Calculated properties

In–O bond cleavage in In(OH)2(H2O)-OIn(OH)2(H2O) (a cluster model of In2O3) by F⁻ in aqueous solution, 3 further explicit waters, etchant at 1 mol/L, a path on which the metal first binds the new group by ωB97M-V/SMD//B3LYP-D4 (remark: this method missed its lab check; includes the metal's uptake of water; the metal may hold too few waters; forms with a further bridge, which can be much lower, were left out) -> Gibbs free energy of the reactant complex relative to the separated reactants at 25 °C -39.4 kJ mol⁻¹, Gibbs energy of activation Δ‡G for TS1 measured from the isolated reactants (formation of the In-F bond, 25 °C) -8.4 kJ mol⁻¹, relative Gibbs energy ΔG of the intermediate (bond uncleaved, incoming non-water group bound to the metal, 25 °C, separated reactants as zero) -46.1 kJ mol⁻¹, relative free energy of TS2 at 25 °C (In-O cleavage, separated reactants taken as zero) -7.8 kJ mol⁻¹, G_rel of the product complex (25 °C, reference: infinitely separated reactants) -19.8 kJ mol⁻¹
hydrolytic Si–Si scission of SiF3-Si(SiH3)2GeH3, a cluster model for SiGe, in water, 3 further explicit waters, in pure water, associative path by ωB97M-V/C-PCM//B3LYP-D4 (remark: this method missed its lab check) -> Gibbs free energy of the reactant complex relative to the separated reactants at 25 °C 27.6 kJ mol⁻¹, activation free energy ΔG‡ from the isolated reactants to TS1 at 25 °C (H transfer with formation of the Si-O bond) 57.4 kJ mol⁻¹, Gibbs energy of the addition intermediate at 25 °C measured from the isolated reactants 24.9 kJ mol⁻¹, TS2 free energy relative to the sum of the isolated reactants (Si-Si breaking, transfer of 2 H, T = 25 °C) 86.0 kJ mol⁻¹, G_rel of the product complex (25 °C, reference: infinitely separated reactants) -67.9 kJ mol⁻¹
F⁻-induced Si-O bond rupture with NH4⁺ present in the Si(OSiH3)2(OH)-OH cluster model of SiO2 in aqueous media, 3 further explicit waters, etchant at 1 mol/L, its parts already together, associative path by ωB97M-V/C-PCM//B3LYP-D4 (remark: this method missed its lab check) -> Gibbs free energy of the reactant complex relative to the separated reactants at 25 °C 7.7 kJ mol⁻¹, Gibbs energy of activation Δ‡G for TS1 measured from the isolated reactants (formation of the Si-F bond, 25 °C) 41.1 kJ mol⁻¹, ΔG of the first intermediate (adduct) vs. separated reactants at 25 °C 20.9 kJ mol⁻¹, Gibbs free energy change from the isolated reactants to the second transition state (involving 2 H transfers) at 25 °C 58.1 kJ mol⁻¹, relative free energy at 25 °C of the adduct formed as the second intermediate, with the sum of the isolated reactants set to zero 48.7 kJ mol⁻¹, Gibbs energy ΔG at 25 °C of the third intermediate (an adduct) referenced to infinitely separated reactants 50.0 kJ mol⁻¹
aqueous cleavage of the Ti-N bond of Ti(OH)3-NHTi(OH)3 (a cluster model of the oxidised surface of a nitride of Ti) by oxalic acid, 3 further explicit waters, etchant at 1 mol/L, a path on which the metal first binds the new group by LC-ωPBE-D3(BJ)/SMD//B3LYP-D4 (remark: this method missed its lab check; includes the metal's uptake of water; the metal may hold too few waters; forms with a further bridge, which can be much lower, were left out) -> Gibbs free energy of the reactant complex relative to the separated reactants at 25 °C -53.6 kJ mol⁻¹, Gibbs energy of activation Δ‡G for TS1 measured from the isolated reactants (formation of the Ti-O bond, 25 °C) -37.3 kJ mol⁻¹, ΔG(INT1) at 25 °C relative to separated reactants (scissile bond intact, incoming non-water ligand coordinated to the metal) -61.5 kJ mol⁻¹, G_rel(TS2) at 25 °C (Ti–O bond making, isolated reactants = 0) -29.4 kJ mol⁻¹, ΔG(TS3, Ti–N cleavage) vs. separated reactants at 25 °C -52.5 kJ mol⁻¹
reaction of Si(OH)3–GeH3 (model compound for SiGe) with HF and the H3O⁺ ion that cleaves the Si–Ge linkage in water, 3 further explicit waters, etchant at 1 mol/L, its parts already together, associative path by ωB97M-V/C-PCM//B3LYP-D4 (remark: this method missed its lab check) -> Gibbs free energy of the reactant complex relative to the separated reactants at 25 °C 17.8 kJ mol⁻¹, free energy of activation from the separated reactants to the first transition state at 25 °C (Si–F bond formation with 2 hydrogen transfers) 68.5 kJ mol⁻¹, ΔG of the first intermediate (adduct) vs. separated reactants at 25 °C 54.8 kJ mol⁻¹, relative free energy of TS2 at 25 °C (Si-Ge cleavage, separated reactants taken as zero) 90.9 kJ mol⁻¹, Gibbs energy of the 2nd intermediate with respect to the infinitely separated reactants at 25 °C (bond ruptured, new group attached to the centre) 81.3 kJ mol⁻¹, G_rel of the product complex (25 °C, reference: infinitely separated reactants) -90.8 kJ mol⁻¹
Si–C bond scission in Si(OH)2F–CH3 (low-k SiCOH cluster model) by HF together with H3O⁺ in water, 3 further explicit waters, etchant at 1 mol/L, its parts already together, associative path by PBE0-D3(BJ)/SMD//B3LYP-D4 (remark: this method missed its lab check) -> Gibbs free energy of the reactant complex relative to the separated reactants at 25 °C 20.4 kJ mol⁻¹, activation free energy ΔG‡ from the isolated reactants to TS1 at 25 °C (H transfer with formation of the Si-F bond) 61.7 kJ mol⁻¹, Gibbs energy of the addition intermediate at 25 °C measured from the isolated reactants 45.2 kJ mol⁻¹, ΔG_TS2 relative to the free reactants (Si-C breaking with H transfer, T = 25 °C) 149.6 kJ mol⁻¹, G_rel of the product complex (25 °C, reference: infinitely separated reactants) -69.8 kJ mol⁻¹
aqueous reaction of water with the SiGe model cluster Si(GeH3)(OH)2-GeH3 that breaks the Si–Ge bond, no further explicit waters, etchant at 1 mol/L, direct path with no adduct by PBE0-D3(BJ)/SMD//B3LYP-D4 (remark: this method missed its lab check) -> Gibbs free energy of the reactant complex relative to the separated reactants at 25 °C 3.0 kJ mol⁻¹, ΔGTS vs. isolated reactants (Si–O formation + Si–Ge scission + H transfer, T = 25 °C) 128.1 kJ mol⁻¹, G_rel of the product complex (25 °C, reference: infinitely separated reactants) -74.5 kJ mol⁻¹
the aqueous cleavage of the Ge-Si bond of Ge(SiH3)(OH)2-SiH3 (a cluster model of SiGe) by water, 1 further explicit water, in pure water, direct path with no adduct by ωB97M-V/C-PCM//B3LYP-D4 (remark: this method missed its lab check) -> Gibbs free energy of the reactant complex relative to the separated reactants at 25 °C 11.8 kJ mol⁻¹, ΔGTS vs. isolated reactants (Ge–O formation + Ge–Si scission + H transfer, T = 25 °C) 167.6 kJ mol⁻¹, G_rel of the product complex (25 °C, reference: infinitely separated reactants) -7.0 kJ mol⁻¹
oxidation of the Si–Ge bond in the SiGe cluster model SiH2(GeH3)-GeH3 by H2O2 in aqueous solution, 2 further explicit waters, etchant at 1 mol/L, multistep oxidation by PBE0-D3(BJ)/SMD//B3LYP-D4 (remark: this method missed its lab check) -> Gibbs free energy of the reactant complex relative to the separated reactants at 25 °C 25.3 kJ mol⁻¹, free energy of activation from the separated reactants to the first transition state at 25 °C (Si–O bond formation with 2 hydrogen transfers) 111.7 kJ mol⁻¹, Gibbs energy of the addition intermediate at 25 °C measured from the isolated reactants 113.0 kJ mol⁻¹, ΔG(isolated reactants → TS2) at 25 °C (Ge-O formation, Si-Ge and O-O cleavage and H transfer in TS2) 116.3 kJ mol⁻¹, G_rel of the product complex (25 °C, reference: infinitely separated reactants) -381.1 kJ mol⁻¹
the aqueous cleavage of the Si-Ge bond of SiH(GeH3)(OH)-GeH3 (a cluster model of SiGe) by acid hydrolysis with H3O⁺, 3 further explicit waters, etchant at 1 mol/L, direct path with no adduct by PBE0-D3(BJ)/SMD//B3LYP-D4 (remark: this method missed its lab check; probably too high, as the hydronium must stay beside the bond) -> Gibbs free energy of the reactant complex relative to the separated reactants at 25 °C 22.0 kJ mol⁻¹, Gibbs free energy ΔG of transition state 1 (where Si–O forms, Si–Ge breaks and H is transferred) relative to the reactants at infinite separation at 25 °C 135.6 kJ mol⁻¹, free energy at 25 °C of the bond-cleaved intermediate with a new group on the centre, relative to the isolated reactants 116.4 kJ mol⁻¹, G_rel of the product complex (25 °C, reference: infinitely separated reactants) -27.1 kJ mol⁻¹
Ta–O bond cleavage in TaO(OH)2-OTaO(OH)2 (a cluster model of Ta2O5) by F⁻ in aqueous solution, no further explicit waters, etchant at 1 mol/L, a path on which the metal first binds the new group by ωB97M-V/SMD//B3LYP-D4 (remark: this method missed its lab check; includes the metal's uptake of water; the metal may hold too few waters; with so few waters the separated reactants lie too high, so the etchant seems too reactive; forms with a further bridge, which can be much lower, were left out) -> Gibbs free energy of the reactant complex relative to the separated reactants at 25 °C -49.9 kJ mol⁻¹, Gibbs energy of activation Δ‡G for TS1 measured from the isolated reactants (formation of the Ta-F bond, 25 °C) -40.0 kJ mol⁻¹, relative Gibbs energy ΔG of the intermediate (bond uncleaved, incoming non-water group bound to the metal, 25 °C, separated reactants as zero) -120.0 kJ mol⁻¹, relative free energy of TS2 at 25 °C (Ta-O cleavage, separated reactants taken as zero) -37.1 kJ mol⁻¹, G_rel of the product complex (25 °C, reference: infinitely separated reactants) -39.1 kJ mol⁻¹
Ge-O bond rupture in the SiGe-oxide model cluster Ge(OH)3-OSiH3 by the F⁻ anion in aqueous media, 2 further explicit waters, etchant at 1 mol/L, associative path by LC-ωPBE-D3(BJ)/SMD//B3LYP-D4 (remark: this method missed its lab check) -> Gibbs free energy of the reactant complex relative to the separated reactants at 25 °C 7.5 kJ mol⁻¹, Gibbs energy of activation Δ‡G for TS1 measured from the isolated reactants (formation of the Ge-F bond, 25 °C) 18.6 kJ mol⁻¹, Gibbs energy of the addition intermediate at 25 °C measured from the isolated reactants -2.2 kJ mol⁻¹, relative free energy of TS2 at 25 °C (Ge-O cleavage, separated reactants taken as zero) 53.6 kJ mol⁻¹, G_rel of the product complex (25 °C, reference: infinitely separated reactants) 10.5 kJ mol⁻¹
H3PO4-assisted hydrolysis of the Ge–Ge bond in the germanium cluster model Ge(GeH3)3-GeH3 in aqueous solution, 3 further explicit waters, etchant at 1 mol/L, direct path with no adduct by ωB97M-V/SMD//B3LYP-D4 (remark: this method missed its lab check) -> Gibbs free energy of the reactant complex relative to the separated reactants at 25 °C 27.4 kJ mol⁻¹, free energy of activation for step 1 (Ge-Ge bond rupture with Ge-O bond formation) relative to the separate reactants at 25 °C 176.7 kJ mol⁻¹, free energy at 25 °C of the bond-cleaved intermediate with a new group on the centre, relative to the isolated reactants 172.2 kJ mol⁻¹
the aqueous cleavage of the Si-O bond of Si(NH2)(OH)2-OSiH3 (a cluster model of silicon oxynitride) by HO2⁻ (keeping its O-O bond), 3 further explicit waters, etchant at 1 mol/L, associative path by r²SCAN-D4/SMD//B3LYP-D4 (remark: this method missed its lab check) -> Gibbs free energy of the reactant complex relative to the separated reactants at 25 °C -14.7 kJ mol⁻¹, activation free energy ΔG‡ from the isolated reactants to TS1 at 25 °C (H transfer with formation of the Si-O bond) 29.7 kJ mol⁻¹, ΔG of the first intermediate (adduct) vs. separated reactants at 25 °C 4.4 kJ mol⁻¹, ΔG(separated reactants → TS2) at 25 °C (H transfer) 9.5 kJ mol⁻¹, relative free energy at 25 °C of the adduct formed as the second intermediate, with the sum of the isolated reactants set to zero -11.6 kJ mol⁻¹, Gibbs free energy of TS3 (Si-O bond formation) relative to the separated reactants at 25 °C 23.7 kJ mol⁻¹
the aqueous cleavage of the Ta-O bond of TaO(OH)2-OTaO(OH)2 (a cluster model of Ta2O5) by acid hydrolysis with H3O⁺, 2 further explicit waters, etchant at 1 mol/L, hydrolysis by PBE0-D3(BJ)/SMD//B3LYP-D4 (remark: this method missed its lab check; includes the metal's uptake of water; the metal may hold too few waters; forms with a further bridge, which can be much lower, were left out) -> Gibbs free energy of the reactant complex relative to the separated reactants at 25 °C -64.7 kJ mol⁻¹
the aqueous oxidation of the Si-Si bond of Si(OH)F-Si on an edge of a ten-atom cage cut from silicon and capped with H, as on a (100) face (a cluster model of silicon) by H2O2 with HF, 3 further explicit waters, etchant at 1 mol/L, its parts already together, multistep oxidation by ωB97M-V/C-PCM//B3LYP-D4 (remark: this method missed its lab check) -> Gibbs free energy of the reactant complex relative to the separated reactants at 25 °C 32.6 kJ mol⁻¹, activation free energy ΔG‡ from the isolated reactants to TS1 at 25 °C (H transfer with formation of the Si-O bond) 59.9 kJ mol⁻¹, Gibbs energy of the addition intermediate at 25 °C measured from the isolated reactants 50.4 kJ mol⁻¹, Gibbs free energy of TS2 (Si–O formation, Si–Si and O–O cleavage, H transfer) relative to the separated reactants at 25 °C 72.1 kJ mol⁻¹, G_rel of the product complex (25 °C, reference: infinitely separated reactants) -505.4 kJ mol⁻¹
aqueous oxidation of the Ge-Ge bond of GeH3-GeH3 (a cluster model of germanium) by H2O2 with F⁻, 3 further explicit waters, etchant at 1 mol/L, its parts already together, one-step oxidation by ωB97M-V/SMD//B3LYP-D4 (remark: this method missed its lab check) -> Gibbs free energy of the reactant complex relative to the separated reactants at 25 °C 21.3 kJ mol⁻¹, free-energy barrier relative to infinitely separated reactants, 2 Ge-O bonds form, Ge-Ge breaks, O-O breaks, H transfer, 25 °C 164.6 kJ mol⁻¹, G_rel of the product complex (25 °C, reference: infinitely separated reactants) -326.1 kJ mol⁻¹
neutral hydrolysis of the Zr–N bond of ZrF3-NH2 (a model cluster for the oxidized zirconium nitride surface) in water, 3 further explicit waters, in pure water, hydrolysis by ωB97M-V/SMD//B3LYP-D4 (remark: this method missed its lab check; includes the metal's uptake of water; the metal may hold too few waters) -> Gibbs free energy of the reactant complex relative to the separated reactants at 25 °C -149.1 kJ mol⁻¹, Gibbs free energy of activation for Zr–N bond cleavage at 25 °C relative to the separated reactants -103.2 kJ mol⁻¹, G_rel of the product complex (25 °C, reference: infinitely separated reactants) -147.8 kJ mol⁻¹
Si–Si bond cleavage in the silicon cluster model SiH2(SiH3)-SiH3 by HF and acetic acid in aqueous solution, 3 further explicit waters, etchant at 1 mol/L, its parts already together, associative path by PBE0-D3(BJ)/SMD//B3LYP-D4 (remark: this method missed its lab check) -> Gibbs free energy of the reactant complex relative to the separated reactants at 25 °C 27.9 kJ mol⁻¹
Si-H oxidation at an edge SiH-H site of an H-terminated Si₁₀ cluster model of Si(100), by aqueous H2O2/HCl, 3 further explicit waters, etchant at 1 mol/L, its parts already together, one-step oxidation by r²SCAN-D4/SMD//B3LYP-D4 (remark: this method missed its lab check) -> Gibbs free energy of the reactant complex relative to the separated reactants at 25 °C 33.6 kJ mol⁻¹, transition-state Gibbs free energy relative to separated reactants, Si-O and H-O formation, Si-H and O-O cleavage and H transfer at 25 °C 83.1 kJ mol⁻¹, G_rel of the product complex (25 °C, reference: infinitely separated reactants) -396.3 kJ mol⁻¹
Si-N cleavage reaction in silicon nitride wet etching by aqueous H2PO4⁻ (model cluster Si(NH2)2(OH)-NH2), 3 further explicit waters, etchant at 1 mol/L, associative path by ωB97M-V/SMD//B3LYP-D4 (remark: this method missed its lab check) -> Gibbs free energy of the reactant complex relative to the separated reactants at 25 °C 9.5 kJ mol⁻¹, Gibbs energy of activation Δ‡G for TS1 measured from the isolated reactants (formation of the Si-O bond, 25 °C) 26.0 kJ mol⁻¹, Gibbs energy of the addition intermediate at 25 °C measured from the isolated reactants -27.9 kJ mol⁻¹, relative free energy of TS2 at 25 °C (Si-N cleavage, separated reactants taken as zero) -13.8 kJ mol⁻¹, G_rel of the product complex (25 °C, reference: infinitely separated reactants) -71.7 kJ mol⁻¹
reaction of water with Si(SiH3)3-F (a cluster model for silicon previously etched with a halogen) that breaks the Si-F bond in aqueous solution, 4 further explicit waters, in pure water, associative path by ωB97M-V/SMD//B3LYP-D4 (remark: this method missed its lab check) -> Gibbs free energy of the reactant complex relative to the separated reactants at 25 °C 21.6 kJ mol⁻¹, ΔG of the first intermediate (adduct) vs. separated reactants at 25 °C 27.9 kJ mol⁻¹, relative free energy at 25 °C of the adduct formed as the second intermediate, with the sum of the isolated reactants set to zero 73.9 kJ mol⁻¹, G_rel of the product complex (25 °C, reference: infinitely separated reactants) 34.7 kJ mol⁻¹
hydrolytic cleavage of the silicon–carbon bond of the low-k organosilicate model compound Si(OH)3-CH3 by H3O⁺ in aqueous acid, no further explicit waters, etchant at 1 mol/L, direct path with no adduct by LC-ωPBE-D3(BJ)/SMD//B3LYP-D4 (remark: this method missed its lab check; a structure keeps a stray imaginary mode; with so few waters the separated reactants lie too high, so the etchant seems too reactive) -> Gibbs free energy of the reactant complex relative to the separated reactants at 25 °C -8.8 kJ mol⁻¹
acid hydrolysis of the Ge–O bond in the GeO2 cluster model Ge(OH)3-OGe(OH)3 by aqueous H3O⁺, 2 further explicit waters, etchant at 1 mol/L, associative path by LC-ωPBE-D3(BJ)/SMD//B3LYP-D4 (remark: this method missed its lab check; probably too high, as the hydronium must stay beside the bond) -> Gibbs free energy of the reactant complex relative to the separated reactants at 25 °C 17.4 kJ mol⁻¹, Gibbs energy of activation Δ‡G for TS1 measured from the isolated reactants (formation of the Ge-O bond, 25 °C) 44.3 kJ mol⁻¹, ΔG of the first intermediate (adduct) vs. separated reactants at 25 °C 41.9 kJ mol⁻¹, relative free energy at 25 °C of the adduct formed as the second intermediate, with the sum of the isolated reactants set to zero 48.5 kJ mol⁻¹, G_rel of the product complex (25 °C, reference: infinitely separated reactants) 24.0 kJ mol⁻¹
OH⁻ attack on cluster-modeled low-k organosilicate (Si(CH3)(OH)2-OSiH3) in water with Si-O bond rupture, no further explicit waters, etchant at 1 mol/L, associative path by LC-ωPBE-D3(BJ)/SMD//B3LYP-D4 (remark: this method missed its lab check; with so few waters the separated reactants lie too high, so the etchant seems too reactive) -> Gibbs free energy of the reactant complex relative to the separated reactants at 25 °C -44.9 kJ mol⁻¹, Gibbs energy of activation Δ‡G for TS1 measured from the isolated reactants (formation of the Si-O bond, 25 °C) 16.3 kJ mol⁻¹, Gibbs energy of the addition intermediate at 25 °C measured from the isolated reactants -14.5 kJ mol⁻¹, relative free energy of TS2 at 25 °C (Si-O cleavage, separated reactants taken as zero) -3.7 kJ mol⁻¹, G_rel of the product complex (25 °C, reference: infinitely separated reactants) -41.5 kJ mol⁻¹
aqueous hydrolysis of the silicon–nitrogen bond by H2O in silicon nitride modeled as the Si(NH2)2(OH)-NHSiH3 cluster, 4 further explicit waters, in pure water, associative path by ωB97M-V/SMD//B3LYP-D4 (remark: this method missed its lab check) -> Gibbs free energy of the reactant complex relative to the separated reactants at 25 °C 17.1 kJ mol⁻¹, Gibbs energy of activation Δ‡G for TS1 measured from the isolated reactants (formation of the Si-O bond, 25 °C) 56.7 kJ mol⁻¹, ΔG of the first intermediate (adduct) vs. separated reactants at 25 °C 55.1 kJ mol⁻¹, Gibbs free energy change from the isolated reactants to the second transition state (involving 2 H transfers) at 25 °C 58.3 kJ mol⁻¹, relative free energy at 25 °C of the adduct formed as the second intermediate, with the sum of the isolated reactants set to zero -5.4 kJ mol⁻¹, Gibbs energy ΔG of transition state 3 (hydrogen transfer step) with respect to infinitely separated reactants at 25 °C 38.4 kJ mol⁻¹
wet chemical oxidation of the Ge-Si bond in SiGe (cluster model Ge(SiH3)F2-SiH3) by HO2⁻ in water, 3 further explicit waters, etchant at 1 mol/L, multistep oxidation by ωB97M-V/SMD//B3LYP-D4 (remark: this method missed its lab check) -> Gibbs free energy of the reactant complex relative to the separated reactants at 25 °C 6.7 kJ mol⁻¹, ΔG of the first intermediate (adduct) vs. separated reactants at 25 °C 4.0 kJ mol⁻¹, Gibbs energy of the second transition state relative to the separated reactants (Si-O forms and Ge-O breaks, 25 °C) 8.6 kJ/mol, Gibbs energy of intermediate II relative to the separated reactants, prior to bond cleavage, 25 °C -4.6 kJ mol⁻¹, Gibbs energy of the third intermediate relative to the separated reactants, with the bond broken and nothing in its place, 25 °C -54.2 kJ mol⁻¹, Gibbs energy of the fourth transition state relative to the separated reactants (Ge-O forms and O-O breaks, 25 °C) -7.5 kJ/mol
Si–Si bond scission in Si(SiH3)3-SiH3 (Si cluster model) by aqueous F⁻ in the presence of NH4⁺, 3 further explicit waters, etchant at 1 mol/L, its parts already together, direct path with no adduct by r²SCAN-D4/SMD//B3LYP-D4 (remark: this method missed its lab check) -> Gibbs free energy of the reactant complex relative to the separated reactants at 25 °C 31.8 kJ mol⁻¹, free energy at 25 °C of the bond-cleaved intermediate with a new group on the centre, relative to the isolated reactants 128.0 kJ mol⁻¹, ΔG(separated reactants → TS2) at 25 °C (H transfer) 134.8 kJ mol⁻¹, G_rel of the product complex (25 °C, reference: infinitely separated reactants) 22.4 kJ mol⁻¹
reaction of HCl with AlCl2(H2O)–OAl(OH)2(H2O) (model compound for Al2O3) that cleaves the Al–O linkage in aqueous solution, 3 further explicit waters, etchant at 1 mol/L, its parts already together, a path on which the metal first binds the new group by r²SCAN-D4/SMD//B3LYP-D4 (remark: this method missed its lab check; includes the metal's uptake of water; the metal may hold too few waters; forms with a further bridge, which can be much lower, were left out) -> Gibbs free energy of the reactant complex relative to the separated reactants at 25 °C -47.2 kJ mol⁻¹, activation free energy ΔG‡ from the isolated reactants to TS1 at 25 °C (H transfer with formation of the Al-Cl bond) -17.8 kJ mol⁻¹, relative Gibbs energy ΔG of the intermediate (bond uncleaved, incoming non-water group bound to the metal, 25 °C, separated reactants as zero) -20.8 kJ mol⁻¹, relative free energy of TS2 at 25 °C (Al-O cleavage, separated reactants taken as zero) 19.9 kJ mol⁻¹, G_rel of the product complex (25 °C, reference: infinitely separated reactants) -5.3 kJ mol⁻¹
the aqueous cleavage of the Hf-O bond of Hf(OSiH3)2(OH)-OSiH3 (a cluster model of a silicate of Hf) by HF, 3 further explicit waters, etchant at 1 mol/L, a path on which the metal first binds the new group by r²SCAN-D4/SMD//B3LYP-D4 (remark: this method missed its lab check; includes the metal's uptake of water; the metal may hold too few waters; forms with a further bridge, which can be much lower, were left out) -> Gibbs free energy of the reactant complex relative to the separated reactants at 25 °C -58.1 kJ mol⁻¹, Gibbs energy of activation Δ‡G for TS1 measured from the isolated reactants (formation of the Hf-F bond, 25 °C) -13.2 kJ mol⁻¹, ΔG(INT1) at 25 °C relative to separated reactants (scissile bond intact, incoming non-water ligand coordinated to the metal) -81.3 kJ mol⁻¹, Gibbs free energy change from the isolated reactants to the second transition state (involving 3 H transfers) at 25 °C -60.0 kJ mol⁻¹, Gibbs free energy change at 25 °C from the separated reactants to the second intermediate, with the bond intact and a new non-water ligand on the metal center -51.7 kJ mol⁻¹, ΔG(TS3, Hf–O cleavage) vs. separated reactants at 25 °C -21.3 kJ mol⁻¹
the aqueous cleavage of the Hf-O bond of Hf(OSiH3)2(OH)-OSiH3 (a cluster model of a silicate of Hf) by HF2⁻, 3 further explicit waters, etchant at 1 mol/L, a path on which the metal first binds the new group by LC-ωPBE-D3(BJ)/SMD//B3LYP-D4 (remark: this method missed its lab check; includes the metal's uptake of water; the metal may hold too few waters; forms with a further bridge, which can be much lower, were left out) -> Gibbs free energy of the reactant complex relative to the separated reactants at 25 °C -46.3 kJ mol⁻¹, Gibbs energy of activation Δ‡G for TS1 measured from the isolated reactants (formation of the Hf-F bond, 25 °C) -4.4 kJ mol⁻¹, ΔG(INT1) at 25 °C relative to separated reactants (scissile bond intact, incoming non-water ligand coordinated to the metal) -77.5 kJ mol⁻¹, G_rel(TS2) at 25 °C (Hf–F bond making, isolated reactants = 0) -43.2 kJ mol⁻¹, Gibbs free energy change at 25 °C from the separated reactants to the second intermediate, with the bond intact and a new non-water ligand on the metal center -108.7 kJ mol⁻¹, Gibbs energy ΔG of transition state 3 (hydrogen transfer step) with respect to infinitely separated reactants at 25 °C -82.7 kJ mol⁻¹
H3O⁺-mediated Si–N hydrolysis in the SiN_x cluster model Si(NH2)2(OH)-NHSiH3 in aqueous acid, 6 further explicit waters, etchant at 1 mol/L, associative path by ωB97M-V/SMD//B3LYP-D4 (remark: this method missed its lab check) -> Gibbs free energy of the reactant complex relative to the separated reactants at 25 °C -19.4 kJ mol⁻¹, Gibbs energy of activation Δ‡G for TS1 measured from the isolated reactants (formation of the Si-O bond, 25 °C) 0.5 kJ mol⁻¹, ΔG of the first intermediate (adduct) vs. separated reactants at 25 °C -21.9 kJ mol⁻¹, Gibbs free energy change from the isolated reactants to the second transition state (involving 2 H transfers) at 25 °C -10.1 kJ mol⁻¹, relative free energy at 25 °C of the adduct formed as the second intermediate, with the sum of the isolated reactants set to zero -14.5 kJ mol⁻¹, Gibbs energy ΔG at 25 °C of the third intermediate (an adduct) referenced to infinitely separated reactants -73.0 kJ mol⁻¹